Simulation summary

With r2SCAN+rVV10, we obtain for the reaction La-O-H* + Ti(OMe)4 → La-O-Ti(OMe)3* + MeOH (next cycle's ligand exchange; following O-H* + LaCp3 → O-La(C5H5)2* + CpH and then O-La(C5H5)2* + H2O → O-La(C5H5)(OH)* + CpH and then O-La(C5H5)(OH)* + H2O → O-La(OH)2* + CpH; the grafted La is bonded to two O and two OH of the surface) on OH-terminated α-cristobalite SiO₂(101) with 4.9 OH nm⁻² as single silanols (slab area 1.63 nm² per cell) (remark: the starting surface has a lower form) a calculated gap of the thin slab with its surface states (before the step) of 5.70 eV, a calculated gap of the thin slab with its surface states (at the transition state) of 4.47 eV and a calculated gap of the thin slab with its surface states (after the step, with any gaseous product gone) of 4.95 eV.